Computed values

Q: What does DFT-r2SCAN give for Hf$_{3}$Cu$_{4}$Ge$_{2}$ (P-62m)?
A: The cell volume per atom is 15.4 Å^3/atom.

Q: What does r2SCAN+rVV10 shifted to the HSE06 gap give for K$_{3}$NaTl$_{2}$Cl$_{6}$ (C2/m)?
A: The threshold energy for direct absorption of 1 per micrometer is 4.91 eV, the computed absorption threshold measured from the band-gap energy is 0.11 eV, the threshold energy for direct absorption of 10 per micrometer is 5.34 eV, the absorption coefficient at 589 nm from direct transitions is 0.00 per μm and the η$_{max}$ of an ideal 0.5 μm thick solar cell (direct transitions only) is 0.0 %.

Task: estimate the DFT-HSE06 result for LaMgInSe$_{3}$ (Cmcm).
Answer: computed minimum direct band gap 2.27 eV and computed fundamental gap including spin–orbit effects 2.18 eV

Q: What does r2SCAN+rVV10 give for Na$_{2}$AuAsI$_{6}$ (R3)?
A: The average Bader volume of Na is 10.1 Å³, the average Bader volume of Au is 31.2 Å³, the average Bader volume of As is 19.0 Å³ and the average Bader volume of I is 47.0 Å³.

Task: estimate the DFT-r2SCAN result for NaAmO$_{2}$ (I4$_{1}$/amd).
Answer: formation energy -2.60 eV/atom

Task: estimate the DFT-r2SCAN result for Sr$_{2}$ZnGa$_{3}$Al$_{4}$ (P-4m2).
Answer: Im ε$_{inter}$ at ħω = 0.5 eV 42, Im ε$_{inter}$ at ħω = 0.75 eV 29, Im ε$_{inter}$ at ħω = 1 eV 19, Im ε$_{inter}$ at ħω = 1.25 eV 19, Im ε$_{inter}$ at ħω = 1.5 eV 20 and Im ε$_{inter}$ at ħω = 2 eV 28

Task: estimate the r2SCAN+rVV10 result for Ni$_{2}$VTe$_{3}$ (P2$_{1}$/m).
Answer: second-order elastic constant C$_{46}$ 11.5 GPa

Task: estimate the DFT-r2SCAN result for BaMgAg2 (Pmmn).
Answer: Im ε$_{inter}$ at ħω = 0.5 eV 39, Im ε$_{inter}$ at ħω = 0.75 eV 26, Im ε$_{inter}$ at ħω = 1 eV 27, Im ε$_{inter}$ at ħω = 1.25 eV 21, Im ε$_{inter}$ at ħω = 1.5 eV 18 and Im ε$_{inter}$ at ħω = 2 eV 9.0

Task: estimate the DFT-r2SCAN result for MnNiPdAl (I-4m2).
Answer: reflectivity at 450 nm 43 %, reflectivity at 550 nm 48 %, reflectivity at 633 nm 52 % and reflectivity at 650 nm 53 %

Task: estimate the DFT-r2SCAN result for MgHfZnSn (Pmmm).
Answer: number of electrons in occupied 5d states per Hf atom 3.8, centroid of the occupied Hf 5d PDOS (E$_{F}$ = 0) -2.31 eV, number of electrons in occupied 3d states per Zn atom 10, centroid of the occupied Zn 3d PDOS (E$_{F}$ = 0) -7.72 eV, number of electrons in occupied 5s states per Sn atom 1.5 and centroid of the occupied Sn 5s PDOS (E$_{F}$ = 0) -8.52 eV

Task: estimate the DFT-r2SCAN result for YNiRh2Ga4 (R-3m).
Answer: L* (CIELAB colour) 76, color coordinate a* 0.00, CIELAB b* (+ yellow, − blue) 8 and CIELAB chroma C* 8

Q: What does DFT-HSE06 give for Sr2CaPbSe4 (P2/m)?
A: The computed E$_{gap}$ is 2.88 eV.

Task: estimate the r2SCAN + SOC result for Ca4SnS5 (I4).
Answer: valence-band spin splitting 0.00 meV and energy separation of the spin-split conduction bands 0.00 meV

Q: What does DFT-r2SCAN give for YPdCuGa2 (I-4m2)?
A: The cell volume per atom is 17.7 Å^3/atom.

Task: estimate the DFT-r2SCAN result for LaNb$_{2}$N$_{3}$ (Immm).
Answer: modulus of elasticity in shear 128 GPa, modulus of elasticity 324 GPa, Poisson's ratio 0.26, density ρ 7.71 g/cm^3, incompressibility K 222 GPa and universal elastic anisotropy index 0.30

Task: estimate the DFT-r2SCAN result for Ag3Cd4 (Immm).
Answer: unscreened Drude plasma frequency ħω_p 8.85 eV, minimum Drude plasma frequency over polarization directions 8.63 eV, lowest plasmon energy 7.64 eV, plasmonic FOM (−Re ε/Im ε) at 633 nm 1.1, α$_{s}$ (opaque sample) 19 % and visible transmittance T$_{vis}$ at a film thickness of 10 nm 24 %